{"compound": "LiNbOsSn", "space_group": "F-43m", "method": "RPA@r2SCAN", "energy of formation [eV/atom]": -0.37}
{"compound": "YInS2", "space_group": "R-3m", "method": "optB88-vdW", "energy of formation [eV/atom]": -1.70}
{"compound": "ScGe2SbSe2S3", "space_group": "Cm", "method": "r²SCAN", "energy of formation [eV/atom]": -0.71}
{"compound": "Hf4Al2CN", "space_group": "P-3m1", "method": "r2SCAN+rVV10", "remark": "doubtful: it includes the strain energy of another functional's geometry", "energy of formation [eV/atom]": -1.03}
{"compound": "LiCa2NS", "space_group": "P4/mmm", "method": "PET-MAD-S 1.6+D3(BJ) (machine-learned potential)", "energy of formation [eV/atom]": -1.51}
{"compound": "NaNbO2", "space_group": "R3m", "method": "RPA@r2SCAN", "energy of formation [eV/atom]": -2.40}
{"compound": "Mg2Hf2Ti", "space_group": "I4/mmm", "method": "optB88-vdW", "remark": "doubtful: it includes the strain energy of another functional's geometry", "energy of formation [eV/atom]": 0.02}
{"compound": "GaSb (gallium antimonide)", "space_group": "R-3m", "method": "r²SCAN", "energy of formation [eV/atom]": -0.15, "observed": "GaSb (F-43m): formation enthalpy -41.84 kJ/mol (298 K)"}
{"compound": "FePdPt2", "space_group": "P4/mmm", "method": "N12", "energy of formation [eV/atom]": -0.12}
{"compound": "Ag2BiGaO4", "space_group": "P-3m1", "method": "MS-B86bl", "energy of formation [eV/atom]": -0.71}
{"compound": "Mo2Si2C", "space_group": "P63/mmc", "method": "GGA-PBEsol", "energy of formation [eV/atom]": -0.14}
{"compound": "MoAgGa2", "space_group": "P4/mmm", "method": "SCAN", "energy of formation [eV/atom]": 0.02}
{"compound": "Pt6InGe", "space_group": "I-42m", "method": "MACE-MPA-0 (machine-learned potential)", "energy of formation [eV/atom]": -0.33}
{"compound": "Ru5PtAl6", "space_group": "C2/m", "method": "SG4", "energy of formation [eV/atom]": -0.74}
{"compound": "InB3N4", "space_group": "P-43m", "method": "SevenNet-0 (machine-learned potential)", "energy of formation [eV/atom]": -0.22}
{"compound": "TaWIr6", "space_group": "P-6m2", "method": "r²SCAN", "energy of formation [eV/atom]": -0.56}